Computed values

rev-vdW-DF2 predicts that the reaction WOF4(g) + 4 SiH3CH3(g) → WSi2(s) + 2 SiF2(g) + CO(g) + 15/2 H2(g) + 3 CH3(g) (remark: this method missed its lab check, putting depositions too far uphill) has a ΔE$_{rxn}$ (electronic) of 7.69 eV, a reaction free energy at 200 °C with each gas at 1 bar of 1.64 eV, a reaction free energy at 300 °C with each gas at 1 bar of 0.57 eV and a reaction free energy at 400 °C with each gas at 1 bar of -0.51 eV. DFT (r2SCAN) gives a single CuInP$_{2}$S$_{6}$-type layer of CuInP$_{2}$S$_{6}$ (at -4% biaxial strain, relaxed from a polar start, dipole pointing up) (remark: not checked against measurements) an a-axis lattice constant of 5.870 angstrom, a thickness between the outermost atomic planes of 3.43 angstrom, an OOP 2D polarization (positive when pointing up) of 4.360 pC/m, an out-of-plane electrostatic potential difference Δφ, vacuum above minus below of 0.493 V and a mean in-plane 2D stress (positive if tensile) of -4.92 N/m. rev-vdW-DF2//r2SCAN+rVV10 gives MoCl5 adsorbed on a full inhibitor layer of butanethiol (bound by BuSH → C4H9S* + H*; 0.8 per nm²) on bare a-HfO$_{2}$ (1.19 nm² cell) (remark: not checked against measurements; includes a rearrangement of the surface; one patch of a glass that a learned potential made) a non-dissociative adsorption energy (negative if bound) of -2.30 eV. DFT (r2SCAN) gives an O interstitial defect paired with substitutional Pt in diamond cubic Si in Fd$\bar{3}$m (charge +1, Cs symmetry) a ⟨d(O–Si)⟩ (defect O, 2 neighbors, 64-site cell, 1 k-point) of 1.619 angstrom and a total spin magnetic moment of 1 μB. DFT (r2SCAN) gives decohesion between adjacent (110) planes in ZnS in F$\bar{4}$3m (cut between atomic planes 1.91 Å apart, with Zn and S outermost on both sides) (remark: on a k-mesh that may miss the band edges) a theoretical E$_{g}$ (rigid opening δ = 0.15 Å) of 2.64 eV, a theoretical E$_{g}$ (rigid opening δ = 0.3 Å) of 2.58 eV, a theoretical E$_{g}$ (rigid opening δ = 0.45 Å) of 2.52 eV, a theoretical E$_{g}$ (rigid opening δ = 0.51 Å) of 2.50 eV, a theoretical E$_{g}$ (rigid opening δ = 0.6 Å) of 2.46 eV and a theoretical E$_{g}$ (rigid opening δ = 0.8 Å) of 2.38 eV. PBEsol + Boltzmann transport with a constant mean free path gives Be$_{2}$Zr in P6/mmm (r2SCAN structure) (remark: the same calculation in r2SCAN missed its lab check; the lattice has imaginary phonons at 295 K in one or more functionals) a normal Hall coefficient at 295 K (low field along a, negative for n-type conduction) of 0.477 ×10⁻¹⁰ m³/C, an initial slope dρ_H/dB of the ordinary Hall resistivity at 295 K for B ∥ c (negative if electron-like) of 3.34 ×10⁻¹⁰ m³/C and a direction-averaged ordinary low-field Hall coefficient R$_{H}$ at 295 K (negative for electrons) of 1.43 ×10⁻¹⁰ m³/C. transition-state theory on r2SCAN+rVV10 predicts that the reaction N-H* + HfCl4 → N-HfCl3* + HCl on NH-functionalized TiN(111) with all sites of the next N plane taken by NH (0.93 nm² cell, gas at 10 Pa) (remark: this method missed its lab check on sticking probabilities) has a log10 of the net rate per site in s⁻¹ at 150 °C, ignoring competing reactions of 4.2, a log10 of the net rate per site in s⁻¹ at 250 °C, ignoring competing reactions of 4.1, a log10 of the net rate per site in s⁻¹ at 350 °C, ignoring competing reactions of 4.1 and a log10 of the net rate per site in s⁻¹ at 450 °C, ignoring competing reactions of 4.0. PBEsol ΔSCF on r2SCAN+rVV10 geometries gives a C atom (in a molecule with no bond to the surface; bonded to 2 O and C) of intact adsorbed acetic acid on a-SiO$_{2}$ functionalized with OH at 4.1 groups/nm² (coverage 0.69 per nm²) (remark: not checked against measurements; one small patch, and a learned potential made the glass; the surface is metastable, as it has a lower form) a ΔE$_{B}$(C 1s) relative to C coordinated by 2 O and one C in AcOH gas of -0.01 eV. transition-state theory on optB88-vdW//r2SCAN+rVV10 predicts that the reaction Ru(dmbd)(CO)3 → Ru(dmbd)(CO)2* + CO* (Ru(dmbd)(CO)3 = tricarbonyl(2,3-dimethylbutadiene)ruthenium) at a full inhibitor layer of butanethiol (bound by BuSH → C4H9S* + ½ H2; 5.7 per nm²) on clean (0001) surface of ruthenium (1.57 nm² cell, gas at 10 Pa) (remark: not checked against measurements; from a constrained structure, not a true saddle; other bonds change too; the inhibitors move aside, over an unknown barrier; the top may be a constrained point on the way into the layer; with estimated vibrations) has an Arrhenius activation energy E$_{a}$ with the adsorbed state as initial state, T = 250 °C of 4.02 eV, a log10 of the rate constant from the adsorbed state in s⁻¹ at 250 °C of -27.0 and a log10 of the reaction probability per surface collision at 250 °C of -40.4. harmonic transition-state theory on rev-vdW-DF2 predicts that the reaction cyclo[CCCHCHCHCH]* → CHCHCHCHCC* on Mo/N-terminated β-Mo2N(001) (remark: this method missed its lab check on barriers) has a log₁₀ of the forward rate constant k$_{f}$ (s⁻¹) at 200 °C of -0.8, a log₁₀ of the forward rate constant k$_{f}$ (s⁻¹) at 300 °C of 1.7, a log₁₀ of the forward rate constant k$_{f}$ (s⁻¹) at 400 °C of 3.4 and a log10 k$_{r}$ (s⁻¹) for the reverse reaction at 300 °C of 4.2. a collision-limit estimate on r2SCAN-D4//PBE0-D3(BJ) with Lindemann falloff predicts that the gas-phase reaction Al(CH3CH2CH2CH2)(CH3)2 → Al(CH3CH2CH2CH2)(CH3) + CH3 (remark: not checked against measurements) has a log10(k$_{max}$ / s⁻¹) at 300 °C in 100 Pa N$_{2}$, with k$_{max}$ an upper bound on the rate constant of -11.0. CCSD(T)//ωB97X-D3(BJ) gives gaseous CClBrI (name: bromochloroiodomethyl radical) an adiabatic ionisation potential (AIP) of 7.75 eV.